Simulation summary

- orthorhombic FeNi$_3$Rh (space group Cmcm): DFT (r2SCAN) states at the Fermi level 0.91 per eV per atom